| Compound | Space group | System | Method | Remark | Result |
|---|---|---|---|---|---|
| Cu2CdGeS3Te | Cm, No. 8 | - | r²SCAN | - | heat of formation -0.43 eV per atom |
| Ca2Au3InAl4 | P-4m2, No. 115 | Cd-on-In substitution, 1-in-4 replacement | OFR2 | doubtful: it includes the strain energy of another functional's geometry | substitution energy E_sub 0.19 eV |